[r2SCAN + SOC] tetragonal Zn2GeTe4 [I-42m, No. 121] (remark: The undoped crystal's own electrons and holes change the coefficient by 10 μV/K or more up to 10¹⁸ per cm³ at 600 K and up to 10¹⁹ at 900 K, and the second set's often at heavier doping and lower temperature too. Those values hang on the gap, and on giving electrons and holes the same relaxation time. r2SCAN usually makes a gap too narrow. HSE06 gives these bands a gap of 0.88 eV): Seebeck coefficient S (undoped, DOS scattering, 300 K) = -369 uV/K, Seebeck coefficient S (undoped, DOS scattering, 600 K) = -197 uV/K, Seebeck coefficient S (undoped, DOS scattering, 900 K) = -112 uV/K
[HSE06 + SOC] HfTiS4 [C2/m]: Seebeck coefficient S (undoped, DOS scattering, 600 K) = 320 uV/K, Seebeck coefficient S (undoped, DOS scattering, 900 K) = 292 uV/K
[HSE06 + SOC] PbCl2-type ThS2 [Pnma]: Seebeck coefficient S (undoped, DOS scattering, 900 K) = -560 uV/K
[HSE06 + SOC] FeSi-type RhSn: Seebeck coefficient S (undoped, DOS scattering, 300 K) = -11 uV/K, Seebeck coefficient S (undoped, DOS scattering, 600 K) = -32 uV/K, Seebeck coefficient S (undoped, DOS scattering, 900 K) = -42 uV/K
[r2SCAN + SOC] cubic HgTe [F-43m, No. 216] (remark: The undoped crystal's own electrons and holes change the coefficient by 10 μV/K or more up to 10¹⁹ per cm³ at 300 K, up to 10¹⁹ at 600 K and up to 10²⁰ at 900 K, and the second set's often at heavier doping and lower temperature too. Those values, of which some even have their sign reversed, hang on the gap, and on giving electrons and holes the same relaxation time. r2SCAN can close a real gap. HSE06 gives these bands no gap): Seebeck coefficient S (undoped, DOS scattering, 300 K) = -97 uV/K, Seebeck coefficient S (undoped, DOS scattering, 600 K) = -88 uV/K, Seebeck coefficient S (undoped, DOS scattering, 900 K) = -79 uV/K
[r2SCAN + SOC] cubic Sc3GaC [Pm-3m, No. 221] (remark: The undoped crystal's own electrons and holes change the coefficient by 10 μV/K or more up to 10²⁰ per cm³ at 300 K, up to 10²⁰ at 600 K and up to 10²¹ at 900 K, and the second set's often at heavier doping and lower temperature too. Those values, of which some even have their sign reversed, hang on the overlap, and on giving electrons and holes the same relaxation time. r2SCAN can close a real gap. HSE06 gives these bands no gap): Seebeck coefficient S (undoped, DOS scattering, 300 K) = 21 uV/K, Seebeck coefficient S (undoped, DOS scattering, 600 K) = 11 uV/K, Seebeck coefficient S (undoped, DOS scattering, 900 K) = -3 uV/K
[r2SCAN + SOC] triclinic GaSe2 [P1, No. 1] (remark: The undoped crystal's own electrons and holes change the coefficient by 10 μV/K or more up to 10¹⁸ per cm³ at 900 K, and the second set's often at heavier doping and lower temperature too. Those values hang on the gap, and on giving electrons and holes the same relaxation time. r2SCAN usually makes a gap too narrow. HSE06 gives these bands a gap of 1.57 eV): Seebeck coefficient S (undoped, DOS scattering, 600 K) = -779 uV/K, Seebeck coefficient S (undoped, DOS scattering, 900 K) = -521 uV/K
[r2SCAN + SOC] trigonal YGaI [P-3m1, No. 164] (remark: The undoped crystal's own electrons and holes change the coefficient by 10 μV/K or more up to 10²¹ per cm³ at 300 K, up to 10²¹ at 600 K and up to 10²¹ at 900 K, and the second set's often at heavier doping and lower temperature too. Those values, of which some even have their sign reversed, hang on the overlap, and on giving electrons and holes the same relaxation time. r2SCAN can close a real gap. HSE06 gives these bands no gap): Seebeck coefficient S (undoped, DOS scattering, 300 K) = -54 uV/K, Seebeck coefficient S (undoped, DOS scattering, 600 K) = -74 uV/K, Seebeck coefficient S (undoped, DOS scattering, 900 K) = -83 uV/K
[r2SCAN + SOC] trigonal SbS [P-3m1, No. 164] (remark: The undoped crystal's own electrons and holes change the coefficient by 10 μV/K or more up to 10²⁰ per cm³ at 300 K, up to 10²⁰ at 600 K and up to 10²⁰ at 900 K, and the second set's often at heavier doping and lower temperature too. Those values, of which some even have their sign reversed, hang on the gap, and on giving electrons and holes the same relaxation time. r2SCAN usually makes a gap too narrow. HSE06 gives these bands a gap of 0.05 eV): Seebeck coefficient S (undoped, DOS scattering, 300 K) = -114 uV/K, Seebeck coefficient S (undoped, DOS scattering, 600 K) = -77 uV/K, Seebeck coefficient S (undoped, DOS scattering, 900 K) = -55 uV/K
[HSE06 + SOC] monoclinic AsSeS [P21, No. 4]: Seebeck coefficient S (undoped, DOS scattering, 900 K) = 247 uV/K
[r2SCAN + SOC] bowieite (Rh2S3) (remark: The undoped crystal's own electrons and holes change the coefficient by 10 μV/K or more up to 10¹⁹ per cm³ at 600 K and up to 10²⁰ at 900 K, and the second set's often at heavier doping and lower temperature too. Those values hang on the gap, and on giving electrons and holes the same relaxation time. r2SCAN usually makes a gap too narrow. HSE06 gives these bands a gap of 1.15 eV): Seebeck coefficient S (undoped, DOS scattering, 300 K) = 568 uV/K, Seebeck coefficient S (undoped, DOS scattering, 600 K) = 303 uV/K, Seebeck coefficient S (undoped, DOS scattering, 900 K) = 194 uV/K
[HSE06 + SOC] monoclinic AgGe2As3 [Cc, No. 9]: Seebeck coefficient S (undoped, DOS scattering, 300 K) = -23 uV/K, Seebeck coefficient S (undoped, DOS scattering, 600 K) = -28 uV/K, Seebeck coefficient S (undoped, DOS scattering, 900 K) = -33 uV/K
[r2SCAN + SOC] rhombohedral ZnGeAsP [R3m, No. 160] (remark: The undoped crystal's own electrons and holes change the coefficient by 10 μV/K or more up to 10²⁰ per cm³ at 300 K, up to 10²⁰ at 600 K and up to 10²⁰ at 900 K, and the second set's often at heavier doping and lower temperature too. Those values, of which some even have their sign reversed, hang on the overlap, and on giving electrons and holes the same relaxation time. r2SCAN can close a real gap. HSE06 gives these bands a gap of 0.04 eV): Seebeck coefficient S (undoped, DOS scattering, 300 K) = -70 uV/K, Seebeck coefficient S (undoped, DOS scattering, 600 K) = -78 uV/K, Seebeck coefficient S (undoped, DOS scattering, 900 K) = -77 uV/K
[HSE06 + SOC] monoclinic Ba2Bi2O2Se3 [C2/m, No. 12]: Seebeck coefficient S (undoped, DOS scattering, 900 K) = 146 uV/K
[r2SCAN + SOC] orthorhombic SrAu2SnS4 [I222, No. 23] (remark: The undoped crystal's own electrons and holes change the coefficient by 10 μV/K or more up to 10¹⁸ per cm³ at 900 K, and the second set's often at heavier doping and lower temperature too. Those values hang on the gap, and on giving electrons and holes the same relaxation time. r2SCAN usually makes a gap too narrow. HSE06 gives these bands a gap of 1.50 eV): Seebeck coefficient S (undoped, DOS scattering, 600 K) = -466 uV/K, Seebeck coefficient S (undoped, DOS scattering, 900 K) = -271 uV/K
[HSE06 + SOC] chalcopyrite AgInS2 [I-42d]: Seebeck coefficient S (undoped, DOS scattering, 900 K) = -825 uV/K
[r2SCAN + SOC] PtS4F [P-1]: Seebeck coefficient S (undoped, DOS scattering, 900 K) = 351 uV/K
[HSE06 + SOC] orthorhombic ordered Ba1.5Ca0.5Ge [Ibam, No. 72]: Seebeck coefficient S (undoped, DOS scattering, 300 K) = -364 uV/K, Seebeck coefficient S (undoped, DOS scattering, 600 K) = -236 uV/K, Seebeck coefficient S (undoped, DOS scattering, 900 K) = -175 uV/K
[HSE06 + SOC] orthorhombic Hg2CdTe2Se [Cmc21, No. 36]: Seebeck coefficient S (undoped, DOS scattering, 300 K) = -381 uV/K, Seebeck coefficient S (undoped, DOS scattering, 600 K) = -174 uV/K, Seebeck coefficient S (undoped, DOS scattering, 900 K) = -117 uV/K
[HSE06 + SOC] monoclinic AgZnGaSe3 [Cm, No. 8]: Seebeck coefficient S (undoped, DOS scattering, 900 K) = -608 uV/K
[HSE06 + SOC] monoclinic Cd2Zn2Te3Se [C2, No. 5]: Seebeck coefficient S (undoped, DOS scattering, 900 K) = -863 uV/K
[r2SCAN + SOC] löllingite (FeAs2) (remark: The undoped crystal's own electrons and holes change the coefficient by 10 μV/K or more up to 10¹⁹ per cm³ at 600 K and up to 10²⁰ at 900 K, and the second set's often at heavier doping and lower temperature too. Those values, of which some even have their sign reversed, hang on the gap, and on giving electrons and holes the same relaxation time. r2SCAN usually makes a gap too narrow. HSE06 gives these bands a gap of 1.29 eV): Seebeck coefficient S (undoped, DOS scattering, 300 K) = -647 uV/K, Seebeck coefficient S (undoped, DOS scattering, 600 K) = -378 uV/K, Seebeck coefficient S (undoped, DOS scattering, 900 K) = -270 uV/K
[HSE06 + SOC] stannite Ag2CdSnSe4: Seebeck coefficient S (undoped, DOS scattering, 600 K) = -549 uV/K, Seebeck coefficient S (undoped, DOS scattering, 900 K) = -358 uV/K
[HSE06 + SOC] orthorhombic PdGeS [Pca21, No. 29]: Seebeck coefficient S (undoped, DOS scattering, 300 K) = -709 uV/K, Seebeck coefficient S (undoped, DOS scattering, 600 K) = -378 uV/K, Seebeck coefficient S (undoped, DOS scattering, 900 K) = -261 uV/K
[r2SCAN + SOC] monoclinic PrP5 [P21/m, No. 11] (remark: The undoped crystal's own electrons and holes change the coefficient by 10 μV/K or more up to 10¹⁸ per cm³ at 300 K, up to 10²⁰ at 600 K and up to 10²⁰ at 900 K, and the second set's often at heavier doping and lower temperature too. Those values, of which some even have their sign reversed, hang on the gap, and on giving electrons and holes the same relaxation time. r2SCAN usually makes a gap too narrow. In the DFT code and without spin-orbit coupling, HSE06 gives these bands a gap of 0.53 eV): Seebeck coefficient S (undoped, DOS scattering, 300 K) = -153 uV/K, Seebeck coefficient S (undoped, DOS scattering, 600 K) = -146 uV/K, Seebeck coefficient S (undoped, DOS scattering, 900 K) = -134 uV/K
[r2SCAN + SOC] CuAu-ordered In0.5Ga0.5P [P-4m2, No. 115]: Seebeck coefficient S (undoped, DOS scattering, 900 K) = -716 uV/K
[HSE06 + SOC] monoclinic In2F3 [C2/m, No. 12]: Seebeck coefficient S (undoped, DOS scattering, 900 K) = -604 uV/K
[r2SCAN + SOC] orthorhombic BaLaCuSe2S [Cmcm, No. 63]: Seebeck coefficient S (undoped, DOS scattering, 900 K) = -774 uV/K
[r2SCAN + SOC] orthorhombic Ag2HgGeTe2S2 [Fmm2, No. 42] (remark: The undoped crystal's own electrons and holes change the coefficient by 10 μV/K or more up to 10¹⁹ per cm³ at 300 K, up to 10²⁰ at 600 K and up to 10²⁰ at 900 K, and the second set's often at heavier doping and lower temperature too. Those values, of which some even have their sign reversed, hang on the overlap, and on giving electrons and holes the same relaxation time. r2SCAN can close a real gap. HSE06 gives these bands a gap of 0.43 eV): Seebeck coefficient S (undoped, DOS scattering, 300 K) = -53 uV/K, Seebeck coefficient S (undoped, DOS scattering, 600 K) = -36 uV/K, Seebeck coefficient S (undoped, DOS scattering, 900 K) = -33 uV/K
[r2SCAN + SOC] monoclinic Ba2MgGa2P4 [C2/m, No. 12] (remark: The undoped crystal's own electrons and holes change the coefficient by 10 μV/K or more up to 10¹⁹ per cm³ at 600 K and up to 10²⁰ at 900 K, and the second set's often at heavier doping and lower temperature too. Those values, of which some even have their sign reversed, hang on the gap, and on giving electrons and holes the same relaxation time. r2SCAN usually makes a gap too narrow. HSE06 gives these bands a gap of 0.91 eV): Seebeck coefficient S (undoped, DOS scattering, 300 K) = -686 uV/K, Seebeck coefficient S (undoped, DOS scattering, 600 K) = -313 uV/K, Seebeck coefficient S (undoped, DOS scattering, 900 K) = -237 uV/K
[r2SCAN + SOC] orthorhombic BaAl2Te4 [Cccm, No. 66]: Seebeck coefficient S (undoped, DOS scattering, 900 K) = -953 uV/K
[r2SCAN + SOC] PtAsP [P213] (remark: The undoped crystal's own electrons and holes change the coefficient by 10 μV/K or more up to 10¹⁸ per cm³ at 900 K, and the second set's often at heavier doping and lower temperature too. Those values hang on the gap, and on giving electrons and holes the same relaxation time. r2SCAN usually makes a gap too narrow. HSE06 gives these bands a gap of 1.10 eV): Seebeck coefficient S (undoped, DOS scattering, 600 K) = -344 uV/K, Seebeck coefficient S (undoped, DOS scattering, 900 K) = -146 uV/K